First-principles data

RPBE//rev-vdW-DF2 gives the reaction Pt(CH3)(cod)* → Pt(cod)* + CH3* on Pt(111) (cod: 1,5-cyclooctadiene) (remark: this method puts whole depositions too far uphill) a reaction energy (each species adsorbed separately) of -1.31 eV.
HSE gives a defect pair of Ni in an interstitial position and a Zn substitutional (Ni(i)–Zn(Si)) in Si (charge 0, spin 1, about C3v symmetry, nucleus: Si with 4 Si at 2.36 to 2.37 Å, 2.97 Å from the atom with the most spin, mean of 3 alike) (remark: the ground state is unsure) a net spin on the atom (in its Voronoi cell) of 0.013 electrons, a net s spin on the atom (in its PAW sphere) of 0.002 electrons and a net p spin on the atom (in its PAW sphere) of 0.007 electrons.